Simulation summary

| crystal | system | method | remark | solution energy (relative to the free gas, negative if bound) [eV] |
|---|---|---|---|---|
| borophosphosilicate glass with three B and two P to 14 Si (modelled as Si28B6P4O75) | one Ar atom, at one cell's lowest site, centred 3.11 Å from the nearest atom of the undisturbed glass, closest contact Ar to O 3.14 Å | r2SCAN on r2SCAN+rVV10 geometries | not checked against measurements; the glass is a bond-switching model | -0.02 |